First-principles data

Task: estimate the PBEsol + Boltzmann transport with a constant relaxation time result for N6Ta5 in P6_3/mcm (relaxed using the r2SCAN functional) (remark: the same calculation in r2SCAN missed its lab check on Hall coefficients for a constant mean free path; a component's sign depends on the scattering that is assumed).
Answer: ordinary RH at 295 K (H ∥ a, low-field limit, negative if electron-like) -8.09 ×10⁻¹⁰ m³/C, 295 K low-field ordinary Hall coefficient (B along c, electrons negative, holes positive) -3.77 ×10⁻¹⁰ m³/C and direction-averaged ordinary low-field Hall coefficient RH at 295 K (negative for electrons) -6.65 ×10⁻¹⁰ m³/C

Task: estimate the PBEsol + Boltzmann transport with electron-phonon scattering result for L12 LaTl3 (remark: the same calculation in r2SCAN missed its lab check on Hall coefficients for a constant mean free path).
Answer: ordinary RH at 295 K (low-field limit, negative if electron-like) -2.82 ×10⁻¹⁰ m³/C and lattice-scattering-limited Hall mobility at 295 K 14 cm²/(V s)

Task: estimate the LAK + Boltzmann transport with a constant mean free path result for ReSiTa in P-62m (relaxed using the r2SCAN functional) (remark: the same calculation in r2SCAN missed its lab check; the mean Hall coefficient's sign depends on the scattering that is assumed; may not be converged).
Answer: ordinary RH at 295 K (H ∥ a, low-field limit, negative if electron-like) 0.246 ×10⁻¹⁰ m³/C, 295 K low-field ordinary Hall coefficient (B along c, electrons negative, holes positive) -0.583 ×10⁻¹⁰ m³/C and direction-averaged ordinary low-field Hall coefficient RH at 295 K (negative for electrons) -0.030 ×10⁻¹⁰ m³/C

Task: estimate the RPBE + Boltzmann transport with electron-phonon scattering result for GeLiRh2 in Fm-3m (remark: the same calculation in r2SCAN missed its lab check on Hall coefficients for a constant mean free path).
Answer: ordinary RH at 295 K (low-field limit, negative if electron-like) 3.02 ×10⁻¹⁰ m³/C and lattice-scattering-limited Hall mobility at 295 K 77 cm²/(V s)

Task: estimate the r²SCAN + Boltzmann transport with a constant relaxation time result for LaRhGe3 in I4mm (r2SCAN structure) (remark: this method missed its lab check on Hall coefficients for a constant mean free path).
Answer: ordinary RH at 295 K (H ∥ a, low-field limit, negative if electron-like) 2.60 ×10⁻¹⁰ m³/C, 295 K low-field ordinary Hall coefficient (B along c, electrons negative, holes positive) 5.17 ×10⁻¹⁰ m³/C and direction-averaged ordinary low-field Hall coefficient RH at 295 K (negative for electrons) 3.45 ×10⁻¹⁰ m³/C

Q: What does r²SCAN + Boltzmann transport with a constant relaxation time give for B2Pd5 in C2/c (structure optimized with r2SCAN, axes chosen so that a > c > b) (remark: this method missed its lab check on Hall coefficients for a constant mean free path; a component's sign depends on the scattering that is assumed)?
A: The direction-averaged ordinary low-field Hall coefficient RH at 295 K (negative for electrons) is 1.46 ×10⁻¹⁰ m³/C.

Task: estimate the PBEsol + Boltzmann transport with a constant relaxation time result for Ag4Lu in I4/m (relaxed using the r2SCAN functional) (remark: the same calculation in r2SCAN missed its lab check on Hall coefficients for a constant mean free path; a component's sign depends on the scattering that is assumed).
Answer: ordinary RH at 295 K (H ∥ a, low-field limit, negative if electron-like) 0.610 ×10⁻¹⁰ m³/C, 295 K low-field ordinary Hall coefficient (B along c, electrons negative, holes positive) -1.12 ×10⁻¹⁰ m³/C and direction-averaged ordinary low-field Hall coefficient RH at 295 K (negative for electrons) 0.034 ×10⁻¹⁰ m³/C

Q: What does PBEsol + Boltzmann transport with a constant mean free path give for h-HfPRu (relaxed using the r2SCAN functional) (remark: the same calculation in r2SCAN missed its lab check; a component's sign depends on the scattering that is assumed; so anisotropic that a polycrystal's value can lie far from the mean)?
A: The ordinary RH at 295 K (H ∥ a, low-field limit, negative if electron-like) is 1.41 ×10⁻¹⁰ m³/C, the 295 K low-field ordinary Hall coefficient (B along c, electrons negative, holes positive) is 20.9 ×10⁻¹⁰ m³/C and the direction-averaged ordinary low-field Hall coefficient RH at 295 K (negative for electrons) is 7.92 ×10⁻¹⁰ m³/C.